Calculated properties

[GLLB-SC] orthorhombic BaPb2Zr3O9 [Amm2, #38], +3% [100] uniaxial strain, lateral dimensions fixed: computed energy gap = 5.7 eV
[GGA-PBE] monoclinic InAlO3 [Cc, #9], uniaxial [010] strain of +1.5% (remark: doubtful): orientationally averaged effective hole mass (harmonic average) = 8.820 mₑ
[r²SCAN] Ru11Rh [Amm2], -1.2% biaxial strain in the (010) plane (remark: doubtful): strain energy = 8.475 meV per atom
[MACE-MPA-0 (machine-learned potential)] O3-type NaCrS2 [R-3m, #166], (0001) biaxial strain, ε = -1%: strain energy = 1.900 meV per atom, average of the two in-plane principal stresses (tension taken as positive) = -1.680 GPa
[GGA-PBEsol] orthorhombic K3LiZn2S4 [Imm2, #44], at 5 gigapascals: average electron effective mass = 0.27 mₑ
[SevenNet-l3i5 (machine-learned potential)] tetragonal ordered AlSb0.5As0.5 [P-4m2, #115]: lowest optical phonon frequency at Γ (imaginary shown as negative) = 83.11 cm-1
[MACE-MPA-0 (machine-learned potential)] trigonal ordered ZnS0.875Se0.125 [P3m1, #156], at 5 gigapascals: average volume per atom = 19 A^3/atom
[r²SCAN] tetragonal Sr2TiRuO6 [P4/mmm, #123], at 6 gigapascals (remark: doubtful): near-E_F spin polarization = -84.12 %, highest spin magnetic moment among all atomic sites = 1.088 μ_B